Computed values

Fe₂Co₁₃ (space group P1̄)
functional: r²SCAN
net moment: 1.95 μB/atom

Sc₅Se₃ (space group Pnma)
functional: r²SCAN
net moment: 0.00 μB/atom

HfNbC₂ (space group C2/m)
functional: r²SCAN
net moment: 0.00 μB/atom

NbVO5 (space group Pnma)
functional: r²SCAN
net moment: 0.00 μB/atom

Sr2IrO4 (space group I4/mmm)
functional: r²SCAN
remark: the magnetic order is undecided
net moment: 0.13 μB/atom
experiment: Sr2IrO4 (I41/acd): saturation moment per atom 0.02 μB (weak ferromagnetic moment from spin canting, approximate)

OsBe₇Ge₈As₁₆ (space group P1)
functional: r²SCAN
net moment: 0.00 μB/atom

Mg₈Sn₇CAs₁₆ (space group I4̄)
functional: HSEsol
net moment: 0.00 μB/atom

Li₄MgHg (space group P2₁/m)
functional: r²SCAN
net moment: 0.00 μB/atom

W31Sn (space group Fm-3m)
functional: r²SCAN
net moment: 0.00 μB/atom

CaGe3 (space group I4/mmm)
functional: r²SCAN
net moment: 0.00 μB/atom

Li₂PbGeS₄ (space group I4̄2m)
functional: r2SCAN+rVV10
net moment: 0.00 μB/atom

NaTbZnSe₃ (space group Cmcm)
functional: r2SCAN+rVV10
remark: 4f moments left out
net moment: 0.00 μB/atom

K₂Cd₃SnP₄ (space group Cm)
functional: HSE06
net moment: 0.00 μB/atom

Sc₃Zr₄N₈ (space group P1̄)
functional: r²SCAN
net moment: 0.00 μB/atom

Sc₄BiS₂ (space group Pnma)
functional: LDA
net moment: 0.00 μB/atom

TiNi₆Ge (space group Fm3̄m)
functional: r²SCAN
net moment: 0.00 μB/atom

Pt₇SnSi₂ (space group I4/mmm)
functional: r²SCAN
net moment: 0.00 μB/atom

Ca3SbBr3 (space group Pm-3m)
functional: r2SCAN+rVV10
net moment: 0.00 μB/atom

tetragonal La2CoO4 (space group I4/mmm)
functional: r2SCAN+U
net moment: 0.00 μB/atom

Zr₃TaFe₈ (space group P3m1)
functional: r²SCAN
net moment: 1.27 μB/atom

Zn8Al15VO32 (space group R-3m)
functional: r2SCANh
remark: the magnetic order is undecided
net moment: 0.04 μB/atom

NaLuS₂ (space group R3̄m)
functional: r²SCAN
net moment: 0.00 μB/atom

CaSn₂O₃ (space group Pnma)
functional: r²SCAN
net moment: 0.00 μB/atom

PrEu₂ (space group I4/mmm)
functional: r²SCAN
remark: 4f moments left out
net moment: 0.00 μB/atom

Cs₃GaSe₃ (space group P2₁/c)
functional: r²SCAN
net moment: 0.00 μB/atom

Hf₂TaMn₃ (space group P4/mmm)
functional: r²SCAN
remark: the magnetic order is undecided
net moment: 0.34 μB/atom

Sm4NiZn (space group F-43m)
functional: r²SCAN
remark: 4f moments left out
net moment: 0.00 μB/atom

weberite-type Sm₃TaO₇ (space group C222₁)
functional: r²SCAN
remark: 4f moments left out
net moment: 0.00 μB/atom

SrHgPb (space group P63mc)
functional: r2SCAN+rVV10
net moment: 0.00 μB/atom

Sr₄PdBi₈ (space group Pmm2)
functional: r2SCAN+rVV10
net moment: 0.00 μB/atom

Mg₇CoV₈O₁₆ (space group P1̄)
functional: HSE06
net moment: 0.00 μB/atom

kesterite Cu₂MgSnSe₄
functional: r²SCAN
net moment: 0.00 μB/atom